Calculated properties

Compound	Symmetry	Case	Functional	Remark	Result
Mg3Y6Cu2Ni	Cmmm	-	HSE06	-	density of states within about 0.4 eV of the Fermi level 0.561 states/eV per atom; highest zone-centre vibration of the computed cell 219.7 cm⁻¹; energy of mixing from MgY2Cu and MgY2Ni in the P4/mmm structure -4.201 meV/atom
Pd3Al	Immm	-	r2SCAN+rVV10	-	density of states within about 0.4 eV of the Fermi level 0.505 states/eV per atom
Y3InN	Pm-3m	-	PBEsol	-	density of states within about 0.4 eV of the Fermi level 0.382 states/eV per atom; shear modulus (Hill average) 70.10 GPa; Young's modulus (Hill average) 168.5 GPa; elastic constant C11 193.7 GPa; elastic constant C12 44.55 GPa; elastic constant C44 67.28 GPa
Ti2Ta3VC4	C2	-	HSE06	-	density of states within about 0.4 eV of the Fermi level 0.328 states/eV per atom; highest zone-centre vibration of the computed cell 785.3 cm⁻¹; energy of mixing from TiTa2C2 and TiV2C2 in the Immm structure 21.04 meV/atom
CuAl2-type NiZr2	-	-	HSE06	-	density of states within about 0.4 eV of the Fermi level 0.749 states/eV per atom
TaNb2Hg6In3	Cmmm	on the lattice of TaNb2Au6In3	HISS	-	density of states within about 0.4 eV of the Fermi level 0.464 states/eV per atom
Y3Zr3SbAs5	Cm	-	r²SCAN	-	density of states within about 0.4 eV of the Fermi level 0.409 states/eV per atom; highest zone-centre vibration of the computed cell 238.2 cm⁻¹; energy of mixing from YZrSb2 and YZrAs2 in the R-3m structure 17.11 meV/atom
CoPtCu10	C2/m	at 1.5 GPa	PBEsol	-	density of states within about 0.4 eV of the Fermi level 0.578 states/eV per atom; spin polarisation near the Fermi level -42.60 %; largest spin moment on one atom 1.330 μB
CoPdNi2N	P4/mmm	-	PBEsol	not the ground state	density of states within about 0.4 eV of the Fermi level 1.386 states/eV per atom; shear modulus (Hill average) 75.16 GPa; Young's modulus (Hill average) 204.2 GPa; elastic constant C11 370.1 GPa; elastic constant C12 173.1 GPa; elastic constant C13 173.2 GPa
Sr2Mg2ZnAg3Si4	Cm	-	PBEsol	-	density of states within about 0.4 eV of the Fermi level 0.378 states/eV per atom; energy of mixing from SrMgAg2Si2 and SrMgZn2Si2 in the P-3m1 structure 1.547 meV/atom
Ta6C5	C2/m	-	HSE06	-	density of states within about 0.4 eV of the Fermi level 0.267 states/eV per atom
Cu2Ni4Sn3Sb3	R32	-	TPSS	-	density of states within about 0.4 eV of the Fermi level 0.429 states/eV per atom
Au6In	C2/m	-	r2SCAN+SOC	-	density of states within about 0.4 eV of the Fermi level 0.285 states/eV per atom
ordered Ta0.5Nb2.5Si2	P4/m	-	HSE06	-	density of states within about 0.4 eV of the Fermi level 0.431 states/eV per atom; highest zone-centre vibration of the computed cell 480.6 cm⁻¹; energy of mixing from Nb3Si2 and Ta3Si2 in the P4/mbm structure -12.50 meV/atom
CuGe2P3	Cm	-	PBEsol	-	density of states within about 0.4 eV of the Fermi level 0.115 states/eV per atom
Sc2VPd3	P2/m	-	HSE06	-	density of states within about 0.4 eV of the Fermi level 0.504 states/eV per atom; spin polarisation near the Fermi level 4.16 %; largest spin moment on one atom 2.673 μB
Nb2Ni	C2/m	-	SG4	-	density of states within about 0.4 eV of the Fermi level 0.844 states/eV per atom
ordered Ta0.5Nb1.5Se	P4mm	-	SCAN+rVV10	-	density of states within about 0.4 eV of the Fermi level 0.544 states/eV per atom
hexagonal Pd2Ge	P-62m	-	LDA	-	density of states within about 0.4 eV of the Fermi level 0.233 states/eV per atom
WPt4	I4/m	-	r²SCAN	-	density of states within about 0.4 eV of the Fermi level 0.778 states/eV per atom; highest zone-centre vibration of the computed cell 175.7 cm⁻¹
PtAu	P4/nmm	4 + 4 superlattice	PBEsol	-	density of states within about 0.4 eV of the Fermi level 0.836 states/eV per atom
Ti2NbSi2	P4/mbm	-	SCAN	-	density of states within about 0.4 eV of the Fermi level 0.484 states/eV per atom
Al5Sb3O3	Pmm2	-	LDA	-	density of states within about 0.4 eV of the Fermi level 0.139 states/eV per atom
In3Al5P6Sb2	R3m	-	PBEsol	-	density of states within about 0.4 eV of the Fermi level 0.090 states/eV per atom; shear modulus (Hill average) 30.82 GPa; Young's modulus (Hill average) 80.15 GPa; elastic constant C11 110.4 GPa; elastic constant C12 45.61 GPa; elastic constant C13 39.63 GPa
Hf3Se2	I4/mmm	-	LDA (VWN)	-	density of states within about 0.4 eV of the Fermi level 0.408 states/eV per atom
Zr2TaRu6Zn3	Cmmm	-	AM05	-	density of states within about 0.4 eV of the Fermi level 0.870 states/eV per atom
BaAgO2	Cmmm	-	MS-B86bl	-	density of states within about 0.4 eV of the Fermi level 0.160 states/eV per atom
Ca8Pd3Au	P422	-	PBEsol	-	density of states within about 0.4 eV of the Fermi level 0.651 states/eV per atom; shear modulus (Hill average) 15.52 GPa; Young's modulus (Hill average) 41.23 GPa; elastic constant C11 69.61 GPa; elastic constant C12 29.98 GPa; elastic constant C13 30.17 GPa
Sr3Ag2Cu2P4	P-3m1	-	PBEsol	-	density of states within about 0.4 eV of the Fermi level 0.380 states/eV per atom
Fe5CoAl3Si3	Imm2	-	r²SCAN	-	density of states within about 0.4 eV of the Fermi level 0.574 states/eV per atom; highest zone-centre vibration of the computed cell 418.8 cm⁻¹; energy of mixing from Co2AlSi and Fe2AlSi in the Fm-3m structure -24.23 meV/atom
ordered AlP0.25As0.75	C2/m	-	r2SCAN+SOC	-	density of states within about 0.4 eV of the Fermi level 0.302 states/eV per atom
W3S8O	Cmmm	at 4 GPa	AM05	-	density of states within about 0.4 eV of the Fermi level 0.538 states/eV per atom